Calculations on oxygen vacancy with incorporated sulfur near the interface between amorphous Al2O3 and the amorphous InGaZn4O7 beneath it (0.1 Å into the amorphous Al2O3 from interface 1) with r2SCAN (remark: one site in one model; one charge is only metastable; the glass itself may hold the carrier; includes a wider rearrangement of the stack; the same calculation in HSE06 missed its lab check) yield a (+1/0) charge transition level above the a-InGaZn4O7 VBM of -0.09 eV.
With HSE06, we obtain for O vacancy in the vicinity of the a-InGaZn4O7/a-HfO2 interface (1.0 Å into the amorphous HfO2 from interface 1, at a site bonded to 2 Hf + 1 Zn) (remark: one site in one model; one charge is only metastable; the defect moves or rebonds away from this site; not converged with the cell's size; a lower structure may be missing; this method missed its lab check) a (+2/0) charge transition level above the a-InGaZn4O7 VBM of 3.93 eV, an energy from the +2/0 transition level up to the amorphous InGaZn4O7 CBM of -1.46 eV, a (+2/0) charge transition level above the a-HfO2 VBM of 3.66 eV and an energy from the +2/0 transition level up to the amorphous HfO2 CBM of 1.89 eV.